formula; case; theory; remark; result
gas-phase ion-pair formation e⁻ + IrCp(NH3) → Ir(NH3)⁺ + Cp⁻ + e⁻; -; B2GP-PLYP-D3(BJ)//ωB97X-D3(BJ); not checked against measurements; thermochemical reaction threshold ΔE(0 K) 8.74 eV
rhodium; substitutional Cd (Cd(Rh)); r2SCAN; the same calculation in PBEsol missed its lab check; diagonal component of the isotropic elastic dipole tensor, P_11 = P_22 = P_33 (positive for lattice expansion) 8.4 eV